hexagonal FeNiSi (P6_3/mmc); r2SCAN meta-GGA; B0: 194 GPa
trigonal Nb2SSe3 (P3m1); r²SCAN+rVV10; B0: 47 GPa
tetragonal RhTa2Ti (P4mm); r2SCAN meta-GGA; B0: 202 GPa
V12PtGa3 (Pmmm); r2SCAN meta-GGA; B0: 164 GPa
monoclinic CoIrLa (C2/m); r2SCAN meta-GGA; B0: 129 GPa
Mg3Pd4In2 (P-3m1); r2SCAN meta-GGA; B0: 105 GPa
monoclinic Al9Mn2 (P2_1/c); r2SCAN meta-GGA; B0: 75 GPa
tetragonal Ga2MoNb2 (P4/mbm); r2SCAN meta-GGA; B0: 192 GPa